compound  symmetry  system  method  result
CSe2  P42/mnm  +2.25% shear strain between [110] and [001]  HSEsol  theoretical smallest direct gap 3.208 eV
ZnGaAlSe3Te  P1  -  r²SCAN  theoretical smallest direct gap 2.167 eV
monoclinic ordered Sr0.5Ca0.5Mg2O3  C2/m, monoclinic  +1% biaxial strain parallel to (001)  HSE  theoretical smallest direct gap 4.895 eV; energy relative to the unstrained cell 1.908 meV/atom; mean in-plane stress, positive in tension 2.787 GPa
monoclinic CuNCO  Pm, monoclinic  -  r²SCAN50  theoretical smallest direct gap 5.575 eV; median energy of the optical transitions 9.277 eV
SrLaInO4  I4mm  -  HSE  theoretical smallest direct gap 5.162 eV; hole mass (harmonic mean over directions) 0.678 m_e
CdSn2Zn3O6  P4mm  -  HSE  theoretical smallest direct gap 1.958 eV
orthorhombic ScInO3  Pmn21, orthorhombic  -  optB86b-vdW  theoretical smallest direct gap 2.577 eV
orthorhombic In5GaP5Sb  Pmm2, orthorhombic  -  B3LYP  theoretical smallest direct gap 1.040 eV